PET-OMat-S (machine-learned potential) predicts that ZrIr7 in Fm-3m (remark: without LO-TO splitting) has an ω_max(Γ) of 217 1/cm.

PET-OMat-S (machine-learned potential) predicts that WCo4Al5 in P4/mmm (remark: without LO-TO splitting) has an ω_max(Γ) of 412 1/cm.

PET-OMat-S (machine-learned potential) gives Hf4Ir in Ibam (remark: without LO-TO splitting) an ω_max(Γ) of 213 1/cm.

r²SCAN predicts that InBN2 in R3m (remark: without LO-TO splitting) has an ω_max(Γ) of 1162 1/cm.

GGA-PBEsol predicts that InAlZnO4 in R3m (with the lattice vectors of InGaZnO4) (remark: without LO-TO splitting) has an ω_max(Γ) of 643 1/cm.

PET-MAD-S 1.6 (machine-learned potential) gives Au7Al3 in C2/m (remark: without LO-TO splitting) an ω_max(Γ) of 301 1/cm.

PET-OMAD-S (machine-learned potential) gives Mg6SSe2Te3 in Pm (remark: without LO-TO splitting) an ω_max(Γ) of 322 1/cm.

LC-ωPBE predicts that Ti2RuNiBi2 in I-42d (remark: without LO-TO splitting) has an ω_max(Γ) of 290 1/cm.

GGA-PBEsol predicts that Sc4GaC2Bi in P-6m2 (remark: without LO-TO splitting) has an ω_max(Γ) of 546 1/cm.

PET-OMat-S (machine-learned potential) predicts that YS2 in P21/c (remark: without LO-TO splitting) has an ω_max(Γ) of 367 1/cm.

DFT-LDA gives B2 CuZn (-1.5% (111) biaxial strain) (remark: without LO-TO splitting) an ω_max(Γ) of 257 1/cm.

PET-OMAD-S+D3(BJ) (machine-learned potential) predicts that C3H6N8 in P-1 (under an applied pressure of 0.5 GPa) (remark: without LO-TO splitting) has an ω_max(Γ) of 3341 1/cm.